DFT results

BaIr2GeP (I4mm); r2SCAN; average QTAIM charge of Ba 1.33 e; average QTAIM charge of Ir -0.55 e; average QTAIM charge of Ge 0.01 e; average QTAIM charge of P -0.24 e
LiBaGdO$_3$ (lithium barium gadolinium oxide) (No. 63); r2SCAN; average QTAIM charge of Li 0.86 e; average QTAIM charge of Ba 1.54 e; average QTAIM charge of Gd 2.05 e; average QTAIM charge of O -1.48 e
intermetallic ScGa$_6$Al (No. 123); r2SCAN; average QTAIM charge of Sc 1.43 e; average QTAIM charge of Ga -0.37 e; average QTAIM charge of Al 0.81 e
Hf$_4$ZnC$_3$ (hafnium zinc carbide) (No. 194); r2SCAN; average QTAIM charge of Hf 1.87 e; average QTAIM charge of Zn -1.06 e; average QTAIM charge of C -2.14 e
CsV$_3$Br$_{12}$ (cesium vanadium bromide) (No. 161); r²SCAN+U+rVV10; average QTAIM charge of Cs 0.86 e; average QTAIM charge of V 1.64 e; average QTAIM charge of Br -0.48 e
intermetallic NiRh$_8$ (No. 139); r2SCAN; average QTAIM charge of Ni 0.23 e; average QTAIM charge of Rh -0.03 e
InAl$_2$N$_3$ (indium aluminum nitride) (No. 36); r2SCAN; average QTAIM charge of In 1.55 e; average QTAIM charge of Al 2.48 e; average QTAIM charge of N -2.17 e
NiGeF$_6$ (No. 148); r²SCAN+U; average QTAIM charge of Ni 1.56 e; average QTAIM charge of Ge 2.83 e; average QTAIM charge of F -0.73 e
La2RhSe (Cmcm); r²SCAN+rVV10; average QTAIM charge of La 1.44 e; average QTAIM charge of Rh -1.52 e; average QTAIM charge of Se -1.37 e
Sc$_2$Zr$_3$C$_4$ (scandium zirconium carbide) (No. 12); r2SCAN; average QTAIM charge of Sc 1.60 e; average QTAIM charge of Zr 1.79 e; average QTAIM charge of C -2.14 e
RhBiSb (rhodium bismuth antimonide) (No. 14); r2SCAN; average QTAIM charge of Rh -0.55 e; average QTAIM charge of Bi 0.33 e; average QTAIM charge of Sb 0.22 e
BaTi$_{12}$S$_{16}$ (barium titanium sulfide) (No. 8); r2SCAN; average QTAIM charge of Ba 1.62 e; average QTAIM charge of Ti 1.58 e; average QTAIM charge of S -1.29 e